compound	symmetry	system	functional	result	experiment
Al₂AsPO₈	P222, orthorhombic	-1.6% biaxial strain in the (100) plane	SevenNet-0+D3(BJ) (machine-learned potential)	atomic volume 13.9 A^3/atom	-
KBe₂BO₃F₂	R32, rhombohedral	started as C2	GGA-PBEsol	lowest optical phonon frequency at Γ (imaginary shown as negative) 78.36 cm-1; ⟨ε∞⟩ 2.221; directionally averaged long-wavelength refractive index 1.490; double refraction (ne − no) -0.092	refractive index = 1.487 (at 400 nm, in the basal plane), size of the birefringence = 0.0848 (single crystal, at 546 nm)